When SnZrGeSiO<sub>8</sub> (Imm2) is calculated with LDA, the m<sub>e</sub>* is 0.34 m0. We ran PBE+D3(BJ) on MoWSTe<sub>2</sub>Se (Pmn2<sub>1</sub>) and found that its m<sub>e</sub>* is 0.42 m0. We ran rVV10 on BiAsSb<sub>2</sub>S<sub>6</sub> (Cm) and found that its m<sub>e</sub>* is 0.27 m0. We ran LAK on ZnMg<sub>3</sub>Cl<sub>8</sub> (P1) and found that its m<sub>e</sub>* is 0.45 m0. When Ga6AlInO12 (P1, no. 1) is calculated with LDA, the m<sub>e</sub>* is 0.25 m0. When GaIn<sub>2</sub>Al<sub>2</sub>As<sub>2</sub>Sb<sub>3</sub> (Pm) is calculated with r²SCAN (remark: doubtful: the gap is so narrow that the bands may be inverted), the m<sub>e</sub>* is 0.04 m0. When Hf<sub>3</sub>Si<sub>3</sub>N<sub>8</sub> (Imm2) is calculated with revTPSS, the m<sub>e</sub>* is 0.44 m0. When Ge<sub>4</sub>S<sub>2</sub>SeTe (Pm) is calculated with r²SCAN, the m<sub>e</sub>* is 0.42 m0. When WSnO<sub>5</sub> (Pmc2<sub>1</sub>) is calculated with PBEsol, the m<sub>e</sub>* is 1.28 m0. We ran PBE+D3(BJ) on a two-dimensional structure of GaInSe<sub>2</sub> (Cm) (1L nanosheet) and found that its m<sub>e</sub>* is 0.17 m0. When a two-dimensional structure of In<sub>4</sub>Te<sub>2</sub>SeS (Pm) (1L nanosheet) is calculated with PBE+D3(BJ), the m<sub>e</sub>* is 0.21 m0. When a two-dimensional structure of ZrSSe (C2/m) (1L nanosheet) is calculated with rev-vdW-DF2, the m<sub>e</sub>* is 0.67 m0. We ran PBE+D3(BJ) on a two-dimensional structure of W<sub>4</sub>Se<sub>7</sub>S (R3m) (N = 2 layers) and found that its m<sub>e</sub>* is 0.67 m0. When Cd3SSeTe (Cm, #8) is calculated with AM05, the m<sub>e</sub>* is 0.07 m0. We ran LAK on a sheet of SnSSe (P3m1) (2 layers) and found that its m<sub>e</sub>* is 0.37 m0. When a two-dimensional structure of Bi<sub>2</sub>Sb<sub>2</sub>SeS<sub>3</sub>Te<sub>2</sub> (Pm) (1L nanosheet) is calculated with PBE+D3(BJ), the m<sub>e</sub>* is 0.11 m0. We ran r²SCAN+rVV10 on PbSn<sub>2</sub>Ge<sub>5</sub>Te<sub>2</sub>Se<sub>6</sub> (Cm) and found that its m<sub>e</sub>* is 0.29 m0. When Zn<sub>3</sub>MgTe<sub>4</sub> (P-43m) is calculated with RPBE, the m<sub>e</sub>* is 0.11 m0. When a two-dimensional structure of Ga<sub>2</sub>SeS (C2/m) (N = 2 layers) is calculated with rev-vdW-DF2, the m<sub>e</sub>* is 0.17 m0. When a two-dimensional structure of BN (Fmm2) (N = 3 layers) is calculated with rev-vdW-DF2, the m<sub>e</sub>* is 0.43 m0. When GaBAl<sub>4</sub>N<sub>6</sub> (Cm) is calculated with LDA, the m<sub>e</sub>* is 0.33 m0. We ran rev-vdW-DF2 on a two-dimensional structure of MoWTe<sub>4</sub> (Pmma) (N = 2 layers) (remark: doubtful) and found that its m<sub>e</sub>* is 1.34 m0. When ZrHfLaNaO<sub>6</sub> (Cm) is calculated with r²SCAN, the m<sub>e</sub>* is 0.98 m0. When Ga<sub>2</sub>In<sub>3</sub>P<sub>2</sub>As<sub>3</sub> (Imm2) is calculated with LAK, the m<sub>e</sub>* is 0.08 m0. When SnGe<sub>2</sub>Si<sub>5</sub> (Cm) is calculated with SCAN (remark: doubtful), the m<sub>e</sub>* is 0.28 m0. We ran PBE on GaB<sub>2</sub>N<sub>2</sub>As (Cm) (remark: doubtful: the gap is so narrow that the bands may be inverted) and found that its m<sub>e</sub>* is 0.35 m0. When BiK<sub>2</sub>SbF<sub>12</sub> (Cmmm) is calculated with SCAN, the m<sub>e</sub>* is 2.18 m0. When Na3TaNb2O9 (Amm2) is calculated with r²SCAN, the m<sub>e</sub>* is 0.51 m0. We ran PBEsol on TaScLu<sub>2</sub>O<sub>7</sub> (Ama2) and found that its m<sub>e</sub>* is 1.14 m0. We ran PBE on Ca<sub>3</sub>BaF<sub>4</sub>Cl<sub>4</sub> (I4mm) and found that its m<sub>e</sub>* is 0.69 m0. When ZnSiN<sub>2</sub> (R3m) is calculated with PBE, the m<sub>e</sub>* is 0.20 m0. When NbTaNaKO<sub>6</sub> (Pmmm) is calculated with PBEsol, the m<sub>e</sub>* is 0.39 m0.